Simulation summary

InGaB<sub>2</sub>As<sub>4</sub>(010) surface (P1) (7.4 Å thick layer) was studied in HSE06, where its calculated minimum direct band gap equals 1.462 eV.
TiSiC<sub>2</sub> (P3m1) was studied in PBEsol, where its bulk elastic modulus equals 180 GPa.
Hf<sub>2</sub>TaNi(110) surface (P4/mmm) (8.8 Å thick layer) was studied in HSE06, where its density of states within about 0.2 eV of the Fermi energy equals 0.772 states/eV per atom.
Within MACE-MPA-0 (machine-learned potential), a neutral palladium monovacancy (VPd) (next to 2 Al and 10 Pd) in Pd<sub>7</sub>Al (Fm-3m) (aluminum-rich, 32 atoms/cell) is found to have an E<sub>form</sub> of 0.90 eV.
fergusonite GdTaO<sub>4</sub>(010) surface (C2/c) (5.5 Å thick layer) was studied in HSE06, where its E<sub>vac</sub> − E<sub>CBM</sub> equals 2.37 eV.
SrScP(100) surface (P4/nmm) (4.2 Å thick layer) was studied in HSE06 (remark: doubtful: it includes the strain energy of another functional's geometry), where its surface formation energy equals 0.73 J/m^2.
Rh<sub>2</sub>Ga<sub>2</sub>Ge(10-10) surface (P-3m1) (14.3 Å thick layer) was studied in r2SCAN, where its work function Φ equals 4.56 eV.
Yttrium at the lanthanum position (YLa) in T′-La<sub>2</sub>CuO<sub>4</sub> (I4/mmm) (1/10 substitution) was studied in N12, where its density of states within about 0.4 eV of the Fermi energy equals 0.256 states/eV per atom.
Within r2SCAN, a neutral cobalt monovacancy (VCo) in Zr<sub>2</sub>CoNi<sub>9</sub> (P4/mmm) (vs. pure elements, 48 atoms/cell) is found to have an E<sub>form</sub> of 1.06 eV.
AgTeSe<sub>4</sub> (P2/c) was studied in PBEsol, where its lowest zone-center optical phonon frequency (negative if imaginary) equals 17.81 cm⁻¹.
An ultrathin sheet of LiZnCl<sub>3</sub> (Cmc2<sub>1</sub>) (thickness of 3 layers) was studied in LDA, where its ionization potential (IP) equals 7.91 eV.
TlO<sub>4</sub>Br(001) surface (Pnma) (3.8 Å thick layer) was studied in HSE06, where its E<sub>vac</sub> − E<sub>CBM</sub> equals 3.27 eV.